Calculated properties

We ran r2SCAN+rVV10 on cubic BiAuCa and found that its net magnetization is 0.0 μ_B/atom.